H-terminated Ge dangling bond (Ge2O≡Ge-H) near the Al₂O₃/Ge(001) interface, 0.8 Å inside the Ge from interface 1, where its top (001) surface meets Al₂O₃ / hybrid DFT (HSE06) (remark: one site in one model; a lower structure may be missing; not checked against measurements) / H binding energy at fixed charge state q = 0 (free-atom reference, positive = bound): 3.10 eV / binding energy relative to an isolated H atom with the Fermi level at the Ge valence band maximum (positive = bound): 3.10 eV / E_bind (isolated H atom reference, EF = EV + Eg/2 of Ge, > 0 if bound): 2.87 eV / hydrogen binding energy referenced to the free atom for a Fermi level at the germanium conduction band edge (positive when bound): 2.53 eV
amorphous In-Ga-Zn-O (In:Ga:Zn = 1:1:2), Zn atom (neighbours O at 1.93, 1.93, 1.98 and 2.11 Å; nearest metal Zn at 2.81 Å), pristine, quenched model 2 / HSE06 ΔSCF on r²SCAN geometries (remark: not checked against measurements; a learned potential made the glass) / Zn 2p XPS binding energy shift vs. the mean over Zn atoms in the defect-free film: 0.08 eV
amorphous InZnO_x (In/Zn = 1/1), O atom (bonded to 4 In at 2.12 to 2.32 Å), pristine, quenched model 4 / DFT (r2SCAN) (remark: such values missed their lab check; a learned potential made the glass) / ¹⁷O C_Q: -1.62 MHz / η (EFG): 0.72
hydroxylated hexagonal La₂O₃(0001) (10.0 OH/nm²), N atom (in C9H17N2Zr; bonded to 2 C and Zr; accepting an H bond from O; one of 2 alike) of the adsorbed product of the step O-H* + ZrCp(NMe2)3 → O-Zr(C5H5)(NMe2)2* + HNMe2, adsorption density 0.83 nm⁻² / r²SCAN ΔSCF on r²SCAN+rVV10 geometries (remark: not checked against measurements; one of several forms of this termination; the surface is metastable, as it has a lower form; the product may have lower forms) / initial-state part of the N 1s shift (relative to N bonded to 2 C and Zr in gaseous ZrCp(NMe2)3): -1.03 eV
mono-Br-terminated Ge(100)-(2×1) (one Br bonded to each dimer atom), etch step (*Ge)2(*GeBr)GeBr → the surface without it + GeBr2(g) (GeBr2 leaving, with its neighbour's Br), cell area 1.28 nm² / transition-state theory on rev-vdW-DF2//r²SCAN+rVV10 (remark: r2SCAN+rVV10 missed its lab check on barriers; for the first to leave a perfect terrace; the products lie above the transition state) / decimal logarithm of the rate constant for surmounting the barrier (s⁻¹) at T = 25 °C: -19.3 / decimal logarithm of the rate constant for surmounting the barrier (s⁻¹) at T = 250 °C: -4.6 / decimal logarithm of the rate constant for surmounting the barrier (s⁻¹) at T = 600 °C: 3.3
polar orthorhombic (Pca21) ZrO2 with Zn on 6.25% of the cation sites and compensating vacancies on 3.12% of the O sites, stress-free, one quasi-random Zr30Zn2O62 cell, uniform polarization reversal with oxygen crossing the cation planes, through Pbcm / DFT (PBEsol) (remark: the same calculation in r2SCAN+rVV10 missed its lab check; includes an atom's hop to another site; real films switch at far lower fields) / theoretical intrinsic coercivity from the steepest slope of the polarization-reversal path, forward: 19.1 MV/cm / intrinsic Ec from the steepest slope of the path (backward): 11.1 MV/cm
Ge–H bond cleavage in the germanium cluster model Ge(GeH₃)₂F-H by OH⁻ in aqueous solution, 3 extra explicit H2O, [etchant] = 1 M, associative pathway / PBE0-D3(BJ)/SMD//B3LYP-D4 (remark: this method missed its lab check; the change with temperature is unreliable; rough, as its top isn't a saddle; ωB97M-V's barriers for Ge and SiGe are far above those from measured etch rates) / lg(k/s⁻¹) per bond from Eyring theory at 80 °C and c(etchant) = 1 mol/L: -2.6
adsorbed CH₃C(CH)O on Mo(321) / RPBE//rev-vdW-DF2 (remark: the same calculation in rev-vdW-DF2 missed its lab check) / ΔEf (vs. CH₄(g), H₂O(g), H₂(g)): 2.38 eV
*SiBr₃I → *SiBr₃ + *I on NbSi₂(101̄2) (Si-terminated) / harmonic transition-state theory on RPBE//rev-vdW-DF2 / base-10 logarithm of the per-site reverse rate constant in s⁻¹ at 300 °C and unit coverages: 0.7 / log₁₀ of the surface reaction probability per collision from the gas phase at 300 °C: -9.1
orthorhombic disilicon dinitride oxide (Cmc2₁), V_{O} defect, charge +1, spin 1/2, about Cs symmetry, nucleus: O with 2 Si at 1.62 to 1.63 Å, 3.62 Å from the atom with the most spin, mean of 2 alike / r²SCAN on HSE06 geometries (remark: this charge is never the stable one; in a test radical the isotropic part was over 25% off the all-electron value) / Fermi contact hyperfine coupling a_iso of ¹⁷O: -3.89 MHz / electron–nuclear dipolar coupling constant T for ¹⁷O (A∥ = A_iso + 2T): -0.41 MHz
gas-phase dissociation HfF(NMe2) → Hf(NMe2) + F / ωB97M-V//ωB97X-D3(BJ) (remark: not checked against measurements) / bond dissociation energy D_0: 6.82 eV
NMe3 adsorbed on a free monolayer of MoS2, associative (non-dissociative) adsorption at 0.72 nm⁻² / r²SCAN+rVV10 / closest nonbonded contact between adsorbate N and surface S: 3.28 Å